Simulation summary

monoclinic Zr2UO6 (C2/m) | r²SCAN | net magnetization: 0.22 μ_B/atom
cubic Zn3CoLa (Pm-3m) | r²SCAN | net magnetization: 0.21 μ_B/atom
ScNiO3 (Pnma), spins ferromagnetic | r2SCAN0 | net magnetization: 0.20 μ_B/atom
Gd3Fe5O12 (Ia-3d) | PBEsol (remark: doubtful: the run may have ended in a false, metastable or unconverged electronic or spin state) | net magnetization: 1.90 μ_B/atom [measured: saturation moment per atom = 0.8 μB (garnet, 0 K)]
Sr2RuMnO6 (P4/mbm) | r²SCAN (remark: doubtful) | net magnetization: 0.59 μ_B/atom
trigonal Sn4Ru6Pd (P3m1), pressurized to 9 GPa | PBEsol | net magnetization: 0.00 μ_B/atom
orthorhombic Pd3Co3Fe (Imm2) | PBEsol | net magnetization: 1.29 μ_B/atom
rhombohedral Sn2NiMgO6 (R3), AFM, alternating (10-11) planes | PBEsol | net magnetization: 0.00 μ_B/atom